With r²SCAN, we obtain for LiAgNpO5 [C2/c] a formation energy of -1.9 eV per atom.
With r²SCAN, we obtain for F$_{4}$SnTl$_{2}$ [P2$_{1}$/m] an electron effective mass m$_{n}$* (density of states) of 1.3 m0, an effective density of states in the conduction band at 300 K of 3.6e+19 cm⁻³, a spacing of the two lowest CBs of 0.58 eV, a hole effective mass m$_{h}$* of 1.2 m0, a DOS effective mass m*$_{DOS}$ (holes) of 1.9 m0 and an effective valence band density of states (300 K) of 6.6e+19 cm⁻³.
With r2SCAN+rVV10, we obtain for Pt2SbTe3 [P-3m1] a 450 nm reflectance of 62 %, a 550 nm reflectance of 62 %, a 633 nm reflectance of 58 % and a 650 nm reflectance of 58 %.
Calculations on BaLa2O4 [Pnma] with r²SCAN yield an average QTAIM atomic volume of Ba of 24.0 Å^3, an average QTAIM atomic volume of La of 18.9 Å^3 and an average QTAIM atomic volume of O of 15.9 Å^3.
Calculations on AgGaLa$_{2}$Se$_{5}$ [Cmc2$_{1}$] with r2SCAN+rVV10 yield a cell volume per atom of 25 A^3/atom.
With r2SCAN+U, we obtain for CaMnO3 [Imma] a nearest-neighbour Mn–O distance of 1.89 angstrom and a nearest-neighbour Ca–O distance of 2.30 angstrom.
Calculations on RbBe2PH2 [Cmcm] with r²SCAN yield a formation energy of -0.4 eV per atom.
Calculations on FeGe$_{4}$Ni$_{3}$Y$_{2}$ [P$\bar{4}$m2] with r²SCAN yield a d(log moment)/d(log volume) of 0.87 and a K of 126 GPa.
Calculations on CaFe$_{2}$O$_{12}$Se$_{4}$ [P1] with r2SCAN+U yield a Fe 3d orbital occupancy per atom of 5.6, a band center ε_3d − E$_{VBM}$ of occupied Fe states of -5.94 eV, a Se 4p orbital occupancy per atom of 2.1, a band center ε_4p − E$_{VBM}$ of occupied Se states of -4.99 eV, an O 2p orbital occupancy per atom of 5.0 and a band center ε_2p − E$_{VBM}$ of occupied O states of -2.96 eV.
Calculations on Cu4O(AsO4)2 [P-1] with r²SCAN yield a valence-band separation E$_{v1}$ − E$_{v2}$ within the VBM spin channel of 0.00 eV.
With r2SCAN+rVV10, we obtain for O$_{3}$PbTi [C2/m] a K of 76.9 GPa. In the lab, O3PbTi (tetragonal perovskite, P4mm) shows a bulk modulus of 88 GPa (single crystal, Brillouin light scattering).
Calculations on Na3YU2Se6 [C2/m] with r2SCAN+rVV10 yield a cell volume per atom of 26 A^3/atom.
With r2SCAN+rVV10, we obtain for CsPdRbSe$_{2}$ [Imm2] an average Bader charge of Cs of 0.74 e, an average Bader charge of Rb of 0.79 e, an average Bader charge of Pd of 0.05 e and an average Bader charge of Se of -0.79 e.
Calculations on Ca$_{2}$In$_{2}$Mg$_{3}$ [C2/m] with r²SCAN yield an average QTAIM atomic volume of Ca of 16.9 Å^3, an average QTAIM atomic volume of Mg of 16.6 Å^3 and an average QTAIM atomic volume of In of 54.9 Å^3.
With r²SCAN, we obtain for La$_{6}$RhZn$_{5}$ [Immm] a single-crystal elastic constant C44 of 21.8 GPa, a single-crystal elastic constant C55 of 14.4 GPa and a single-crystal elastic constant C66 of 25.6 GPa.
With r²SCAN, we obtain for Ge$_{2}$Ru$_{2}$Y [I4/mmm] a modulus of rigidity of 67.2 GPa, a tensile modulus of 175 GPa, a Poisson ratio (ν) of 0.30, a D$_{calc}$ of 8.21 g/cm³, a K of 147 GPa and an A^U of 0.16.